Si2Sb2TeS5 (space group P1) was studied in rev-vdW-DF2, where its formation energy equals -0.43 eV per atom.
PdFeCl4 (space group I-4, #82) was studied in hybrid DFT (HSE06), where its highest spin magnetic moment among all atomic sites equals 3.556 μ_B.
Within hybrid DFT (HSE06), the (11-20) face of Li3CuCl4 (space group R3m, #160) (film 5.7 angstroms in thickness) is found to have a surface energy per unit area of 0.19 J m⁻².
Within hybrid DFT (HSE06), chlorine substituting for fluorine (site 1 of 2) in Li5HF4 (space group R-3m, #166) (substituted fraction x = 1/16) is found to have a calculated largest energy gap near the Fermi level of 6.197 eV and a calculated occupied-unoccupied gap of 6.197 eV.
A neutral vacancy on the scandium sublattice (site 2 of 2) in Y2Sc3GaN6 (space group C2/m, #12) (simulation box of 36 atoms) was studied in hybrid DFT (HSE06) (remark: doubtful: a missing or small moment may come from starting with too little spin, or none), where its calculated largest energy gap near the Fermi level equals 1.836 eV.
A (010) film of Ba5ZnIn2 (about 7 Å thick (on the ordered crystal's own axes), with Sr for the outermost Ba) was studied in hybrid DFT (HSE06), where its electronic density of states near the Fermi level (within about 0.2 eV) equals 0.597 states/eV per atom.
A nanosheet of TiTe2 (space group R-3m, #166) (4-layer slab) was studied in rVV10, where its energy of cleavage equals 0.43 J m⁻².
Ni2Cu5 (space group Immm, #71) was studied in hybrid DFT (HSE06), where its electronic density of states near the Fermi level (within about 0.4 eV) equals 0.321 states/eV per atom.